Simulation summary

HgAsP [Cm] | r2SCAN+rVV10 | plasma frequency: 2.51 eV | rms Fermi velocity: 5.84 ×10⁵ m/s | resistivity times mean free path: 49.3 ×10⁻¹⁶ Ω m² | lowest plasma frequency: 1.93 eV | highest plasma frequency: 3.37 eV | resistivity times mean free path along best axis: 30.1 ×10⁻¹⁶ Ω m²
Ba2SrCu3F14 [C2/c] | r²SCAN | magnetic moment: 0.00 μB/atom
CaYbSbI [R3m] | r2SCAN+rVV10 | mean Bader basin volume (Ca): 15.5 Å³ | mean Bader basin volume (Yb): 19.1 Å³ | mean Bader basin volume (Sb): 49.0 Å³ | mean Bader basin volume (I): 48.6 Å³
Nb5Mo4Cr [P4/mmm] | r²SCAN | formation energy: -0.06 eV/atom
LaAg10Al2 [Fmmm] | r²SCAN | electrons per atom (filled shells, Al 3p): 2.6 | band centre from the Fermi level (filled shells, Al 3p): -3.61 eV
TiFeNiPt [Pmmm] | r²SCAN | volume: 13.1 Å³/atom
Ti3PdN [I4/mcm] | r²SCAN | unscreened plasma energy of free electrons: 2.48 eV | least unscreened plasma energy over polarisations: 1.95 eV | lowest plasmon: 13.65 eV | sunlight absorbed by an opaque piece: 46 % | daylight through a 10 nm film: 25 % | width of hyperbolic range: 0.00 eV
Pb2SnS4 [Cmmm] | r2SCAN shifted to the HSE06 gap+SOC | theoretical onset above band gap: 0.82 eV | onset of direct absorption at 10 per μm: 2.11 eV | direct absorption at 589 nm: 10 per μm | efficiency of an ideal solar cell 0.5 μm thick by direct absorption: 7.0 %
Ce2SCl4 [C2/c] | r2SCAN+U | formation energy: -2.67 eV/atom
MnNi3Pt12 [P4/mmm] | r²SCAN | nearest neighbours (Ni–Pt): 2.71 Å | nearest neighbours (Pt–Pt): 2.72 Å | nearest neighbours (Mn–Pt): 2.74 Å
BaCu(CO3)F2 [P63/m] | r2SCAN+U | site moments (Cu): 0.76 μB | site moments (F): 0.06 μB
C16H16I2O14Zn2 [C2] | r2SCAN+rVV10 | nearest neighbours (H–O): 0.96 Å | nearest neighbours (H–C): 1.08 Å | nearest neighbours (C–O): 1.24 Å | nearest neighbours (C–C): 1.39 Å | nearest neighbours (Zn–O): 1.98 Å | nearest neighbours (C–I): 2.10 Å
V3Mo6Cr2 [C2/m] | r²SCAN (remark: metallic, and in good metals electrons carry most of the heat) | bulk over shear modulus: 1.96 | longitudinal sound speed: 6.24 km/s | transverse sound speed: 3.44 km/s | mean sound speed: 3.83 km/s | Debye temperature: 468 K | minimum lattice thermal conductivity: 1.2 W/(m K)
ScHf2N2 [Immm] | r²SCAN | unscreened plasma energy of free electrons: 4.38 eV | least unscreened plasma energy over polarisations: 3.62 eV | lowest plasmon: 14.50 eV | sunlight absorbed by an opaque piece: 49 % | daylight through a 10 nm film: 36 % | width of hyperbolic range: 0.00 eV
IrSiTe [P21/c] | r²SCAN | electron mass (at 21° from a): 0.89 m_e | electron mass (along b): 0.97 m_e | electron mass (at 21° from the normal to the ab plane): 1.4 m_e
Na2Ni(SeO4)2·2H2O [P-1] | r2SCAN+U | elastic constant (C11): 110 GPa | elastic constant (C12): 33.7 GPa | elastic constant (C13): 24.0 GPa | elastic constant (C22): 85.5 GPa | elastic constant (C23): 30.9 GPa | elastic constant (C33): 87.0 GPa
LaRhIr2Ga4 [R-3m] | r²SCAN | states at Fermi level with spin-orbit coupling: 0.37 per eV per atom
CsPuMo2O8 [P-3m1] | r²SCAN | magnetic moment: 0.42 μB/atom
BaPdSeO6 [P312] | r²SCAN | hole mass (in the ab plane): 3.4 m_e | hole mass (along c): 6.5 m_e
AgZrF6 [P-1] | r²SCAN | electron mass (at 6° from c): 13 m_e | electron mass (at 7° from a): 29 m_e
Y3Mg3RhPtCu [P-6] | r²SCAN | interband ε2 (0.5 eV): 88 | interband ε2 (0.75 eV): 60 | interband ε2 (1 eV): 38 | interband ε2 (1.25 eV): 29 | interband ε2 (1.5 eV): 21 | interband ε2 (2 eV): 17
TaCoNiPt [Pmmm] | r²SCAN | elastic constant (C44): 134 GPa | elastic constant (C55): 156 GPa | elastic constant (C66): 167 GPa
PdSeO4 [C2/c] | r²SCAN | elastic constant (C44): 12.4 GPa | elastic constant (C55): 36.9 GPa | elastic constant (C66): 20.7 GPa | elastic constant (C15): -17.0 GPa | elastic constant (C25): 6.5 GPa | elastic constant (C35): -17.6 GPa
NaAg2(HF2)F2 [Fmm2] | r2SCAN shifted to the HSE06 gap | refractive index at long wavelengths: 1.57 | electronic permittivity: 2.47 | refractive index at 589 nm: 1.60 | birefringence at long wavelengths: 0.093 | birefringence at 589 nm: 0.104 | Abbe number: 30